Calculated properties

At the SG4 level, the (110) surface of CaAuAgIn (F-43m) (7.3 Å film) shows a surface energy of 0.77 J/m2.